Computed values

Task: estimate the r2SCAN+rVV10 with independent particles and HSE06's gap, at 589 nm result for orthorhombic AcLuS3 [Cmcm, orthorhombic] (gap: HSE06, wavelength: 589, thickness: 500).
Answer: refractive index at 589 nm (for photon energies below the direct gap) 2.61 and refractive-index anisotropy Δn at 589 nm (when below the direct energy gap) 0.062

Q: What does r2SCAN with independent particles and HSE06's gap, at 589 nm give for monoclinic BiO2 [C2/c, monoclinic] (gap: HSE06, wavelength: 589, thickness: 500)?
A: The refractive index at 589 nm (for photon energies below the direct gap) is 2.76 and the refractive-index anisotropy Δn at 589 nm (when below the direct energy gap) is 0.189.

Q: What does r2SCAN+U with independent particles and HSE06's gap, at 589 nm give for monoclinic Mn4Ca5O10 [C2, monoclinic] (gap: HSE06, wavelength: 589, thickness: 500)?
A: The refractive index at 589 nm (for photon energies below the direct gap) is 2.06 and the refractive-index anisotropy Δn at 589 nm (when below the direct energy gap) is 0.178.

Task: estimate the r2SCAN+D3 with independent particles and HSE06's gap, at 589 nm result for monoclinic LuSb3F12 [Cm, monoclinic] (gap: HSE06, wavelength: 589, thickness: 500).
Answer: refractive index at 589 nm (for photon energies below the direct gap) 1.70 and refractive-index anisotropy Δn at 589 nm (when below the direct energy gap) 0.066

Task: estimate the r2SCAN with independent particles and HSE06's gap, at 589 nm result for BaLa2ThO6 [P-3m1] (gap: HSE06, wavelength: 589, thickness: 500).
Answer: refractive index at 589 nm (for photon energies below the direct gap) 2.05 and refractive-index anisotropy Δn at 589 nm (when below the direct energy gap) 0.007

Task: estimate the r2SCAN+rVV10 with independent particles and HSE06's gap, at 589 nm result for LiAg2SbS3 [Cc] (gap: HSE06, wavelength: 589, thickness: 500).
Answer: refractive index at 589 nm (for photon energies below the direct gap) 2.93 and refractive-index anisotropy Δn at 589 nm (when below the direct energy gap) 0.227

Q: What does r2SCAN+rVV10 with independent particles and HSE06's gap, at 589 nm give for rhombohedral Lu2LiRbS4 [R-3m, rhombohedral] (gap: HSE06, wavelength: 589, thickness: 500)?
A: The refractive index at 589 nm (for photon energies below the direct gap) is 2.35 and the refractive-index anisotropy Δn at 589 nm (when below the direct energy gap) is 0.102.

Task: estimate the r2SCAN with independent particles and HSE06's gap, at 589 nm result for triclinic BiLi3F6 [P-1, triclinic] (gap: HSE06, wavelength: 589, thickness: 500).
Answer: refractive index at 589 nm (for photon energies below the direct gap) 1.64 and refractive-index anisotropy Δn at 589 nm (when below the direct energy gap) 0.027

Task: estimate the r2SCAN with independent particles and HSE06's gap, at 589 nm result for triclinic HfScCsO4 [P-1, triclinic] (gap: HSE06, wavelength: 589, thickness: 500).
Answer: refractive index at 589 nm (for photon energies below the direct gap) 1.85 and refractive-index anisotropy Δn at 589 nm (when below the direct energy gap) 0.113

Task: estimate the r2SCAN+rVV10 with independent particles and HSE06's gap, at 589 nm result for orthorhombic TiNBr [Pca21, orthorhombic] (gap: HSE06, wavelength: 589, thickness: 500).
Answer: refractive index at 589 nm (for photon energies below the direct gap) 2.37 and refractive-index anisotropy Δn at 589 nm (when below the direct energy gap) 0.172

Q: What does r2SCAN+rVV10 with independent particles and HSE06's gap, at 589 nm give for orthorhombic KRbO [Pnma, orthorhombic] (gap: HSE06, wavelength: 589, thickness: 500)?
A: The refractive index at 589 nm (for photon energies below the direct gap) is 1.82 and the refractive-index anisotropy Δn at 589 nm (when below the direct energy gap) is 0.032.

Q: What does r2SCAN+rVV10 with independent particles and HSE06's gap, at 589 nm give for RbInSe2 [I4/mcm] (gap: HSE06, wavelength: 589, thickness: 500)?
A: The refractive index at 589 nm (for photon energies below the direct gap) is 2.48 and the refractive-index anisotropy Δn at 589 nm (when below the direct energy gap) is 0.236.